{"formula": "barium lanthanum copper sulfide (BaLaCuS4)", "sg": "I4mm", "xc": "DFT-HSE06", "lowest optical phonon at the zone centre (negative if imaginary) [cm⁻¹]": 66.96}
{"formula": "MgScPtAu intermetallic", "sg": "F-43m", "case": "on the lattice of MgScPtCu", "xc": "DFT-HSE06", "lowest optical phonon at the zone centre (negative if imaginary) [cm⁻¹]": 80.36}
{"formula": "niobium tantalum vanadium carbide (Nb2TaVC2)", "sg": "Cm", "xc": "DFT-PBEsol", "calculated band gap [eV]": 0.00}
{"formula": "strontium calcium magnesium sulfide (SrCaMgS3)", "sg": "C2/c", "xc": "DFT-PBEsol", "remark": "doubtful", "mean electron effective mass [electron masses]": 0.42}
{"formula": "TiPt2Ag intermetallic", "sg": "I4/mmm", "xc": "DFT-r2SCAN", "resistivity times mean free path, ρλ (in the basal plane) [10⁻¹⁶ Ω m²]": 17.38, "resistivity times mean free path, ρλ (along c) [10⁻¹⁶ Ω m²]": 9.017}
{"formula": "silver mercury indium telluride (Ag3Hg2In3Te8)", "sg": "P-4", "xc": "PBE0", "calculated smallest direct gap [eV]": 1.280}
{"formula": "tungsten titanium ruthenium carbide (WTiRu2C4)", "sg": "Pmm2", "xc": "DFT-HSE06", "calculated band gap [eV]": 0.00}
{"formula": "Hf3Sn2SSe9", "sg": "P3m1", "xc": "vdW-DF2", "mean electron effective mass [electron masses]": 0.55}